Task: estimate the r2SCAN result for tetragonal Ta2Cr (space group P4/nmm, no. 129).
Answer: density 14.41 g/cm³, mean distance to the nearest neighbour 2.704 Å, lattice constant a 3.122 Å, lattice constant c 9.784 Å and mean distance from the Cr site to its 14 nearest neighbours 2.843 Å

Task: estimate the r2SCAN result for tetragonal Hf3VC2N2 (space group P4mm, no. 99).
Answer: density 11.43 g/cm³, mean distance to the nearest neighbour 2.177 Å, lattice constant a 3.213 Å, lattice constant c 8.983 Å and mean distance from the V site to its 6 nearest neighbours 2.235 Å

Task: estimate the r2SCAN result for hexagonal Hf2N2Se (space group P6_3/mmc, no. 194).
Answer: density 10.40 g/cm³, mean distance to the nearest neighbour 2.277 Å, lattice constant a 3.607 Å, lattice constant c 13.15 Å and shortest distance from Hf to another atom 2.125 Å

Task: estimate the r2SCAN result for trigonal Sc2InGa3N6 (space group P-3m1, no. 164).
Answer: density 6.480 g/cm³, mean distance to the nearest neighbour 2.178 Å, lattice constant a 3.126 Å, lattice constant c 15.08 Å and mean distance from the Ga site to its 6 nearest neighbours 2.156 Å

Q: What does r2SCAN give for Al7P4As2Sb (space group R3m)?
A: The density is 3.100 g/cm³, the mean distance to the nearest neighbour is 2.408 Å, the lattice constant a is 3.980 Å and the mean distance from the Al site to its 4 nearest neighbours is 2.442 Å.

Q: What does r2SCAN give for tetragonal Mg4HgO5 (space group I4/m, no. 87)?
A: The density is 5.985 g/cm³, the mean distance to the nearest neighbour is 2.058 Å, the lattice constant a is 6.971 Å, the lattice constant c is 4.314 Å and the mean distance from the Hg site to its 6 nearest neighbours is 2.333 Å.

Q: What does r2SCAN give for TaNb5AsSb5 (space group Imm2)?
A: The density is 8.893 g/cm³, the mean distance to the nearest neighbour is 2.758 Å, the lattice constant a is 3.651 Å, the lattice constant b is 3.687 Å, the lattice constant c is 36.87 Å and the mean distance from the Sb site to its 6 nearest neighbours is 2.793 Å.

Task: estimate the r2SCAN result for PtCdAg2 (space group P4mm).
Answer: density 12.60 g/cm³, mean distance to the nearest neighbour 2.837 Å, lattice constant a 2.951 Å, lattice constant c 7.918 Å and mean distance from the Cd site to its 12 nearest neighbours 2.912 Å

Q: What does r2SCAN give for rhombohedral Sc2Zr3Zn2 (space group R3m, no. 160)?
A: The density is 5.664 g/cm³, the mean distance to the nearest neighbour is 2.826 Å, the lattice constant a is 4.823 Å, the lattice constant c is 21.59 Å and the mean distance from the Sc site to its first shell of neighbours is 3.158 Å.

Task: estimate the r2SCAN+rVV10 result for rhombohedral Sc2As2STe5 (space group R3m, no. 160).
Answer: density 5.530 g/cm³, mean distance to the nearest neighbour 2.788 Å, lattice constant a 4.016 Å, lattice constant c 58.67 Å and mean distance from the Sc site to its first shell of neighbours 2.788 Å

Q: What does r2SCAN give for orthorhombic Zr3NbN2 (space group Amm2, no. 38)?
A: The density is 7.076 g/cm³, the mean distance to the nearest neighbour is 2.210 Å, the lattice constant a is 3.254 Å, the lattice constant b is 7.657 Å, the lattice constant c is 7.432 Å and the mean distance from the Nb site to its 3 nearest neighbours is 2.183 Å.

Task: estimate the r2SCAN result for trigonal MgCdZn2Se4 (space group P3m1, no. 156).
Answer: density 4.822 g/cm³, mean distance to the nearest neighbour 2.496 Å, lattice constant a 4.128 Å, lattice constant c 13.61 Å and mean distance from the Se site to its 4 nearest neighbours 2.538 Å

Task: estimate the HSE06 result for rhombohedral Y2ZnGeO6 (space group R3, no. 146).
Answer: density 5.960 g/cm³, mean distance to the nearest neighbour 1.978 Å, lattice constant a 5.412 Å, lattice constant c 13.57 Å and mean distance from the Y site to its 6 nearest neighbours 2.296 Å

Task: estimate the r2SCAN result for ZnCd4S2Te3 (space group R3m).
Answer: density 5.369 g/cm³, mean distance to the nearest neighbour 2.598 Å, lattice constant a 4.377 Å, lattice constant c 53.79 Å and mean distance from the Zn site to its 4 nearest neighbours 2.586 Å

Q: What does PBEsol give for ZrVW (space group P4/nmm)?
A: The density is 10.82 g/cm³, the mean distance to the nearest neighbour is 2.695 Å, the lattice constant a is 3.142 Å, the lattice constant c is 10.14 Å and the mean distance from the Zr site to its 14 nearest neighbours is 3.131 Å.

Task: estimate the r2SCAN result for rhombohedral Sc2GaAl2N5 (space group R-3m, no. 166).
Answer: density 4.840 g/cm³, mean distance to the nearest neighbour 2.118 Å, lattice constant a 3.021 Å, lattice constant c 36.94 Å and mean distance from the Ga site to its 6 nearest neighbours 2.135 Å

Q: What does r2SCAN+rVV10 give for orthorhombic Sc2Se3 (scandium(III) selenide) (space group Pnma, no. 62)?
A: The density is 5.175 g/cm³, the mean distance to the nearest neighbour is 2.743 Å, the lattice constant a is 10.55 Å, the lattice constant b is 3.769 Å, the lattice constant c is 10.55 Å and the mean distance from the Sc site to its first shell of neighbours is 2.768 Å.
As measured, Sc2Se3 (Sc2S3 type, orthorhombic, Fddd) has a density of 4.55 g/cm³ (298 K).

Task: estimate the r2SCAN result for monoclinic InHOSe (space group P2_1/m, no. 11).
Answer: density 5.092 g/cm³, mean distance to the nearest neighbour 1.645 Å, lattice constant a 6.059 Å, lattice constant b 3.798 Å, lattice constant c 6.387 Å and β of the conventional cell 110.7 °

Q: What does r2SCAN give for CaAlSnGe2 (space group Cm)?
A: The density is 4.566 g/cm³, the mean distance to the nearest neighbour is 2.745 Å, the mean distance from Al to its 4 nearest neighbours is 2.689 Å and the mean distance from Sn to its 4 nearest neighbours is 2.689 Å.

Q: What does PBEsol give for triclinic HfVTa4Nb4 (space group P-1, no. 2)?
A: The density is 12.57 g/cm³, the mean distance to the nearest neighbour is 2.785 Å, the lattice constant a is 5.416 Å, the lattice constant b is 5.429 Å, the lattice constant c is 7.139 Å and the mean distance from V to its 14 nearest neighbours is 3.010 Å.

Q: What does r2SCAN give for Zr6Cr3Ir2Pt (space group Cmmm)?
A: The density is 10.02 g/cm³, the mean distance to the nearest neighbour is 2.829 Å, the lattice constant a is 4.658 Å, the lattice constant b is 13.97 Å, the lattice constant c is 6.531 Å and the mean distance from Pt to its 14 nearest neighbours is 3.043 Å.

Task: estimate the r2SCAN+rVV10 result for rhombohedral Sc2Se2Te (space group R3m, no. 160).
Answer: density 4.836 g/cm³, mean distance to the nearest neighbour 2.736 Å, lattice constant a 3.925 Å, lattice constant c 28.99 Å and mean distance from the Sc site to its 6 nearest neighbours 2.782 Å

Task: estimate the r2SCAN result for tetragonal TaCu2Al (space group P4/mmm, no. 123).
Answer: density 9.909 g/cm³, mean distance to the nearest neighbour 2.701 Å, lattice constant a 3.847 Å, lattice constant c 3.793 Å and mean distance from the Ta site to its 12 nearest neighbours 2.708 Å

Q: What does r2SCAN+D3(BJ) give for Zr3S2Se4 (space group P-3m1)?
A: The density is 4.908 g/cm³, the mean distance to the nearest neighbour is 2.633 Å, the lattice constant a is 3.747 Å, the lattice constant c is 18.19 Å and the mean distance from the Zr site to its 6 nearest neighbours is 2.647 Å.